Calculated properties

formula  case  method  remark  result
amorphous Si3N4 slab bearing 4.3 NH2 and 4.3 NH per square nanometer of surface  band of the Si-N stretch of NH bonded to Hf and Si (mixed with the bend of NH bonded to Hf and Si; one mode per cell) at the reacting site after the step N-H* + HfCl4 → N-HfCl3* + HCl, 1.2 nm² per periodic cell  rev-vdW-DF2  one small patch, and a learned potential made the glass; the product may have lower forms  average length of the bonds undergoing the stretching vibration 1.716 angstrom
alpha-quartz SiO2(0001) carrying 9.7 geminal silanols per square nanometre  band of the O-H stretch of weakly hydrogen-bonded OH bonded to Si (one mode per cell) at the reacting site after the step O-H* + HfCl4 → O-HfCl3* + HCl, 1.4 nm² per periodic cell  DFT (PBEsol)  the product may have lower forms  average length of the bonds undergoing the stretching vibration 0.978 angstrom
otherwise clean Si(001)-2×1  band of the Si-H stretch of SiH bonded to three Si (one mode per cell) at the reacting site before the step Br* + H* → HBr(g) (at the two atoms of one dimer (Si-Br and Si-H)), 2.4 nm² cell  r2SCAN+rVV10  -  average length of the bonds undergoing the stretching vibration 1.489 angstrom; Cartesian spring constant between the bonded atoms along the internuclear axis 16.4 eV/Å²
clean (0001) surface of ruthenium  band of the antisymmetric Ru-N stretch of N bonded to two C and two Ru (mixed with the skeletal bend at N bonded to two C and two Ru; one mode per cell) at the reacting site after the step NMe2* → MeN=CH2* + H* (earlier: NMe2 is adsorbed alone), 1.0 nm² per periodic cell  r2SCAN+rVV10  the product may have lower forms  average length of the bonds undergoing the stretching vibration 2.098 angstrom; Cartesian spring constant between the bonded atoms along the internuclear axis 7.0 eV/Å²; participation of the named motion in the band 66 %
hydroxylated monoclinic HfO2(-111) slab carrying 2.3 bridging and 2.3 terminal OH groups per square nanometer  band of the symmetric Mo-O stretch of O bonded to Hf and Mo (one mode per cell) at the reacting site after the step O-MoO2Cl* + H2O → O-MoO2(OH)* + HCl (earlier: MoO2Cl2 binds at O-H and loses Cl as HCl), 1.3 nm² per periodic cell  rev-vdW-DF2  the product may have lower forms  average length of the bonds undergoing the stretching vibration 1.772 angstrom